First-principles data

Q: What does PBEsol give for CrFePdPt (Pmm2)?
A: The ΔEf is -0.11 eV per atom.